DFT results

PdRe2O8 [C2/c, No. 15] by the Bethe-Salpeter equation (on r2SCAN's bands) => Eb^BSE (lowest singlet exciton) 1.389 eV, energy offset ΔE of the lowest optically bright exciton from the lowest singlet state 74 meV, splitting between the lowest singlet and the first non-dark singlet 74 meV, total oscillator strength of the first bright excitonic transition 0.21 per nm³, oscillator strength of the first bright exciton along its strongest polarization direction 0.6 per nm³, singlet–triplet energy gap ΔEST 567.3 meV